Calculated properties

PdAu$_5$Cu$_8$ [Cmmm, #65]; DFT-LDA; theoretical VBM–CBM gap 0.00 eV
TiAl$_8$(001) surface [I4/mmm, #139], 7.8 Å thick layer; r2SCAN meta-GGA; theoretical VBM–CBM gap 0.00 eV
LaAuO(101) surface [P4/nmm, #129], 3.5 Å thick layer; HSE06 hybrid DFT; theoretical VBM–CBM gap 1.74 eV
CdHg$_3$Se$_2$Te$_2$(11-20) surface [R3m, #160], 11.2 Å thick layer; HSE12; theoretical VBM–CBM gap 1.39 eV
In$_2$GaAs$_3$(100) surface [Cmc2$_1$, #36], 8.2 Å thick layer; DFT (PBEsol); theoretical VBM–CBM gap 1.15 eV
Ba$_2$SrS$_3$(10-10) surface [P-3m1, #164], 15.2 Å thick layer; DFT-LDA; theoretical VBM–CBM gap 1.33 eV
Ta2WS5Se [Cm], sheet, 2 layers; rVV10; theoretical VBM–CBM gap 0.00 eV
Ir$_3$Se$_2$Te$_4$ [C2/m, #12]; N12; theoretical VBM–CBM gap 0.00 eV